Computed values

According to r2SCAN meta-GGA, Zr3RuZn2 [P-3m1] has an E_f of -0.41 eV/atom. According to r2SCAN+D3(BJ), W4S6TeSe [Pm] has an E_f of -0.80 eV/atom. According to r2SCAN meta-GGA, MnSn4Se5 [I4] has an E_f of -0.49 eV/atom. According to DFT (PBEsol), Ru3Ir2Ni [P3m1] has an E_f of 0.04 eV/atom. According to PET-OMAD-S (machine-learned potential), Ru5RhPt2 [P3m1] has an E_f of 0.02 eV/atom. According to HSE06 hybrid DFT, FeZn2 [I4_1/amd] (remark: doubtful: it includes the strain energy of another functional's geometry) has an E_f of 0.04 eV/atom. According to HSE06 hybrid DFT, NiRhCo8Pt [Cm] (remark: doubtful: it includes the strain energy of another functional's geometry) has an E_f of -0.21 eV/atom. According to r2SCAN meta-GGA, Nb4C2SiGe [P-6m2] has an E_f of -0.63 eV/atom. According to r2SCAN meta-GGA, Hf4Rh3Zn [I4/mmm] has an E_f of -0.70 eV/atom. At the HSE06 hybrid DFT level, InCu3Au4Sn4 [C2/m] (remark: doubtful: it includes the strain energy of another functional's geometry) shows an E_f of -0.07 eV/atom. At the MS-PBEl level, ScCuAg4 [R3m] (remark: doubtful: it includes the strain energy of another functional's geometry) shows an E_f of -0.12 eV/atom. According to r2SCAN meta-GGA, Si2OSe3 [C2/m] (remark: doubtful: it includes the strain energy of another functional's geometry) has an E_f of -0.97 eV/atom. At the SevenNet-l3i5 (machine-learned potential) level, Ti2Ni [Fd-3m] shows an E_f of -0.32 eV/atom. Experiment gives Ti2Ni (Fd-3m) a formation enthalpy of -20 kcal/mol (298 K). At the DFT-LDA level, BaSrNi2Pb6 [Amm2] (remark: doubtful: it includes the strain energy of another functional's geometry) shows an E_f of -0.31 eV/atom. According to HSE06 hybrid DFT, Sr8Ag [I4/mmm] (remark: doubtful: it includes the strain energy of another functional's geometry) has an E_f of 0.04 eV/atom. At the DFT (PBEsol) level, Mn2Ga2Sn [P-3m1] shows an E_f of 0.00 eV/atom.